Simulation summary

[LC-ωPBE-D3(BJ)/SMD//B3LYP-D4] acid hydrolysis of the Ge-Ge bond of GeH(GeH3)2-GeH3 with H3O⁺ in aqueous solution (germanium cluster model), 3 additional explicit water molecules, 1 M etchant, dissociative pathway (remark: this method missed its lab check; ωB97M-V's barriers for Ge and SiGe are far above those from measured etch rates): Gibbs free energy of activation ΔG‡ at 25 °C for the greatest climb from the reactants or any previously reached minimum = 197.1 kJ mol⁻¹, per-bond log10 TST rate (rate in s⁻¹) for 1 M etchant at T = 25 °C = -21.7
[ωB97M-V/SMD//B3LYP-D4] the aqueous cleavage of the Sc-O bond of Sc(OH)2(H2O)-OSi(OH)3 (a cluster model of a silicate of Sc) by HCl, 3 further explicit waters, etchant at 1 mol/L, its parts already together, an alternative to the lowest path found, a path on which the metal first binds the new group (remark: this method missed its lab check; the metal has fewer neighbors than in many solids, so may react far more easily than its film; the metal may hold too few waters; ωB97M-V's barriers on metals are below measured ones; forms with a further bridge, which can be much lower, were left out): Gibbs free energy of activation ΔG‡ at 25 °C for the greatest climb from the reactants or any previously reached minimum = 64.8 kJ mol⁻¹
[ωB97M-V/SMD//B3LYP-D4] the aqueous cleavage of the Si-H bond of Si(SiH3)2(OH)-H (a cluster model of silicon) by OH⁻ with N(CH3)4⁺, 3 further explicit waters, etchant at 1 mol/L, its parts already together, associative path (remark: this method missed its lab check; rough, as its top isn't a saddle): Gibbs free energy of activation ΔG‡ at 25 °C for the greatest climb from the reactants or any previously reached minimum = 59.6 kJ mol⁻¹, log10 of the reaction rate per bond in 1/s from the Eyring equation at 25 °C with the preassociated etchant complex at 1 M = 2.4
[ωB97M-V/C-PCM//B3LYP-D4] splitting of Si(OH)3-Si(SiH3)2GeH3 (a cluster standing in for SiGe) at its Si-Si bond by HF in water, 3 additional explicit H₂O, etchant at 1 mol L⁻¹, associative reaction path (remark: this method missed its lab check): Gibbs free energy of activation ΔG‡ at 25 °C for the greatest climb from the reactants or any previously reached minimum = 61.7 kJ mol⁻¹, per-bond log10 TST rate (rate in s⁻¹) for 1 M etchant at T = 25 °C = 2.0
[PBE0-D3(BJ)/SMD//B3LYP-D4] acid-assisted Si–H hydrolysis of SiH3-H in water (acid: H3O⁺), direct mechanism with no adduct intermediate, 3 additional explicit waters, etchant concentration 1 mol/L (remark: this method missed its lab check; probably too high, as the hydronium must stay beside the bond): Gibbs free energy of activation ΔG‡ at 25 °C for the greatest climb from the reactants or any previously reached minimum = 124.2 kJ mol⁻¹, per-bond log10 TST rate (rate in s⁻¹) for 1 M etchant at T = 25 °C = -9.0
[LC-ωPBE-D3(BJ)/SMD//B3LYP-D4] NH2O⁻-mediated Si–Ge bond scission in the SiGe model cluster SiH3-GeH3 in water, 3 additional explicit H₂O, etchant at 1 mol L⁻¹, associative reaction path (remark: this method missed its lab check; ωB97M-V's barriers for Ge and SiGe are far above those from measured etch rates): Gibbs free energy of activation ΔG‡ at 25 °C for the greatest climb from the reactants or any previously reached minimum = 57.8 kJ mol⁻¹, per-bond log10 TST rate (rate in s⁻¹) for 1 M etchant at T = 25 °C = 2.7
[ωB97M-V/C-PCM//B3LYP-D4] Si-C bond rupture in the Si(OH)3-C2H5 model cluster by acid hydrolysis with H3O⁺(aq), representing a pristine or plasma-processed low-k film, 3 additional explicit water molecules, 1 M etchant, dissociative pathway (remark: this method missed its lab check; probably too high, as the hydronium must stay beside the bond): Gibbs free energy of activation ΔG‡ at 25 °C for the greatest climb from the reactants or any previously reached minimum = 166.8 kJ mol⁻¹, per-bond log10 TST rate (rate in s⁻¹) for 1 M etchant at T = 25 °C = -16.4
[ωB97M-V/C-PCM//B3LYP-D4] the aqueous cleavage of the Si-Ge bond of SiH3-GeH3 (a cluster model of SiGe) by acid hydrolysis with H3O⁺, 3 further explicit waters, etchant at 1 mol/L, direct path with no adduct (remark: this method missed its lab check; probably too high, as the hydronium must stay beside the bond; ωB97M-V's barriers for Ge and SiGe are far above those from measured etch rates): Gibbs free energy of activation ΔG‡ at 25 °C for the greatest climb from the reactants or any previously reached minimum = 173.0 kJ mol⁻¹, per-bond log10 TST rate (rate in s⁻¹) for 1 M etchant at T = 25 °C = -17.5
[ωB97M-V/SMD//B3LYP-D4] aqueous Ge-Si oxidation by CH3CO3H (SiGe cluster model: GeH(SiH3)2-SiH3), 3 additional explicit water molecules, 1 M etchant, stepwise oxidation, alternative to the lowest pathway found (remark: this method missed its lab check; rough, as a constrained structure stands in for a saddle; ωB97M-V's barriers for Ge and SiGe are far above those from measured etch rates): Gibbs free energy of activation ΔG‡ at 25 °C for the greatest climb from the reactants or any previously reached minimum = 107.8 kJ mol⁻¹
[r²SCAN-D4/SMD//B3LYP-D4] the aqueous cleavage of the Si-Si bond of Si(SiH3)2F-SiH3 (a cluster model of silicon) by acid hydrolysis with H3O⁺, 3 further explicit waters, etchant at 1 mol/L, a second alternative to the lowest path found, associative path (remark: this method missed its lab check; probably too high, as the hydronium must stay beside the bond): Gibbs free energy of activation ΔG‡ at 25 °C for the greatest climb from the reactants or any previously reached minimum = 165.6 kJ mol⁻¹
[PBE0-D3(BJ)/SMD//B3LYP-D4] solution-phase oxidation by HO2⁻ of the Si–Ge linkage in Si(GeH3)2F–GeH3 (a cluster mimicking SiGe, with water as solvent), 1 M etchant, +3 explicit H2O, multi-step oxidation (remark: this method missed its lab check; another of the molecules may react from a side branch more easily; ωB97M-V's barriers for Ge and SiGe are far above those from measured etch rates): Gibbs free energy of activation ΔG‡ at 25 °C for the greatest climb from the reactants or any previously reached minimum = 26.7 kJ mol⁻¹, per-bond log10 TST rate (rate in s⁻¹) for 1 M etchant at T = 25 °C = 8.1
[ωB97M-V/C-PCM//B3LYP-D4] the aqueous cleavage of the Si-Ge bond of Si(GeH3)2(OH)-GeH3 (a cluster model of SiGe) by water (helped by H3PO4), 3 further explicit waters, etchant at 1 mol/L, an alternative to the lowest path found, associative path (remark: this method missed its lab check; ωB97M-V's barriers for Ge and SiGe are far above those from measured etch rates): Gibbs free energy of activation ΔG‡ at 25 °C for the greatest climb from the reactants or any previously reached minimum = 108.1 kJ mol⁻¹
[PBE0-D3(BJ)/SMD//B3LYP-D4] the aqueous cleavage of the Si-Si bond of Si(OH)F-Si on an edge of a ten-atom cage cut from silicon and capped with H, as on a (100) face (a cluster model of silicon) by HF with H3O⁺, 3 further explicit waters, etchant at 1 mol/L, its parts already together, an alternative to the lowest path found, associative path (remark: this method missed its lab check): Gibbs free energy of activation ΔG‡ at 25 °C for the greatest climb from the reactants or any previously reached minimum = 94.3 kJ mol⁻¹
[PBE0-D3(BJ)/SMD//B3LYP-D4] the aqueous cleavage of the Hf-O bond of Hf(OH)3-OHf(OH)3 (a cluster model of HfO2) by F⁻, 2 further explicit waters, etchant at 1 mol/L, an alternative to the lowest path found, a path on which the metal first binds the new group (remark: this method missed its lab check; the metal has fewer neighbors than in many solids, so may react far more easily than its film; the metal may hold too few waters; ωB97M-V's barriers on metals are below measured ones; forms with a further bridge, which can be much lower, were left out): Gibbs free energy of activation ΔG‡ at 25 °C for the greatest climb from the reactants or any previously reached minimum = 47.9 kJ mol⁻¹
[PBE0-D3(BJ)/SMD//B3LYP-D4] Ge–Ge bond cleavage by water in the Ge cluster model Ge(GeH3)(OH)2-GeH3 in the aqueous phase, no further explicit waters, etchant at 1 mol/L, an alternative to the lowest path found, direct path with no adduct (remark: this method missed its lab check; ωB97M-V's barriers for Ge and SiGe are far above those from measured etch rates): Gibbs free energy of activation ΔG‡ at 25 °C for the greatest climb from the reactants or any previously reached minimum = 169.6 kJ mol⁻¹
[ωB97M-V/SMD//B3LYP-D4] aqueous reaction of water with the SiGe model cluster Ge(SiH3)(OH)2-SiH3 that breaks the Ge–Si bond, neat H₂O, 2 added explicit H₂O, direct route other than the lowest-lying one located, no intermediate adduct (remark: this method missed its lab check; ωB97M-V's barriers for Ge and SiGe are far above those from measured etch rates): Gibbs free energy of activation ΔG‡ at 25 °C for the greatest climb from the reactants or any previously reached minimum = 164.5 kJ mol⁻¹
[LC-ωPBE-D3(BJ)/SMD//B3LYP-D4] aqueous cleavage of the Si-O bond of Si(NH2)(OH)2-OSiH3 (a cluster model of silicon oxynitride) by HO2⁻ (keeping its O-O bond), 3 additional explicit H₂O, etchant at 1 mol L⁻¹, alternative pathway (associative) rather than the lowest found (remark: this method missed its lab check): Gibbs free energy of activation ΔG‡ at 25 °C for the greatest climb from the reactants or any previously reached minimum = 54.4 kJ mol⁻¹
[PBE0-D3(BJ)/SMD//B3LYP-D4] aqueous-phase HF attack that cleaves the Y–O bond of the Y-silicate model cluster Y(OH)2(H2O)-OSi(OH)3, 3 additional explicit H₂O, etchant at 1 mol L⁻¹, path starting with binding of the new group at the metal center (remark: this method missed its lab check; the metal has fewer neighbors than in many solids, so may react far more easily than its film; the metal may hold too few waters; ωB97M-V's barriers on metals are below measured ones; forms with a further bridge, which can be much lower, were left out): Gibbs free energy of activation ΔG‡ at 25 °C for the greatest climb from the reactants or any previously reached minimum = 33.0 kJ mol⁻¹, per-bond log10 TST rate (rate in s⁻¹) for 1 M etchant at T = 25 °C = 7.0
[ωB97M-V/C-PCM//B3LYP-D4] the aqueous cleavage of the Ge-O bond of Ge(OH)-OGeOH (a cluster model of GeO) by HF, 3 further explicit waters, etchant at 1 mol/L, a second alternative to the lowest path found, associative path (remark: this method missed its lab check; rough, as a constrained structure stands in for a saddle): Gibbs free energy of activation ΔG‡ at 25 °C for the greatest climb from the reactants or any previously reached minimum = 31.5 kJ mol⁻¹
[ωB97M-V/C-PCM//B3LYP-D4] aqueous cleavage of the Ge-Ge bond of Ge(OGeH3)2(GeH3)-GeH3 (a cluster model of germanium under its native oxide) by HF, 3 additional explicit H₂O, etchant at 1 mol L⁻¹, associative reaction path (remark: this method missed its lab check; rough, as its top isn't a saddle; ωB97M-V's barriers for Ge and SiGe are far above those from measured etch rates): Gibbs free energy of activation ΔG‡ at 25 °C for the greatest climb from the reactants or any previously reached minimum = 147.0 kJ mol⁻¹, per-bond log10 TST rate (rate in s⁻¹) for 1 M etchant at T = 25 °C = -13.0
[ωB97M-V/C-PCM//B3LYP-D4] oxidation of the Ge–Si bond in the SiGe cluster model GeH(OH)2-SiH3 by H2SO5 in aqueous solution, 3 explicit H2O added, c(etchant) = 1 mol/L, etchant parts already associated, alternative path other than the lowest, multistep oxidation (remark: this method missed its lab check; ωB97M-V's barriers for Ge and SiGe are far above those from measured etch rates): Gibbs free energy of activation ΔG‡ at 25 °C for the greatest climb from the reactants or any previously reached minimum = 80.2 kJ mol⁻¹
[LC-ωPBE-D3(BJ)/SMD//B3LYP-D4] the aqueous cleavage of the Si-O bond of Si(OSiH3)(OH)2-OH (a cluster model of SiO2) by water (helped by H3PO4), 3 further explicit waters, etchant at 1 mol/L, an alternative to the lowest path found, associative path (remark: this method missed its lab check; the vibrations don't confirm a saddle): Gibbs free energy of activation ΔG‡ at 25 °C for the greatest climb from the reactants or any previously reached minimum = 77.0 kJ mol⁻¹
[ωB97M-V/SMD//B3LYP-D4] the aqueous cleavage of the Si-O bond of Si(OH)2F-OSiH3 (a cluster model of SiO2) by HF, 1 further explicit water, etchant at 1 mol/L, an alternative to the lowest path found, associative path (remark: this method missed its lab check; a structure keeps a stray imaginary mode): Gibbs free energy of activation ΔG‡ at 25 °C for the greatest climb from the reactants or any previously reached minimum = 58.4 kJ mol⁻¹
[PBE0-D3(BJ)/SMD//B3LYP-D4] aqueous reaction SiF3-N(SiH3)2 + F⁻ (Si–N cleavage, SiN_x cluster model), 2 additional explicit H₂O, etchant at 1 mol L⁻¹, associative reaction path (remark: this method missed its lab check; ωB97M-V's Si-N barriers are far below those from measured etch rates): Gibbs free energy of activation ΔG‡ at 25 °C for the greatest climb from the reactants or any previously reached minimum = 51.3 kJ mol⁻¹, per-bond log10 TST rate (rate in s⁻¹) for 1 M etchant at T = 25 °C = 3.8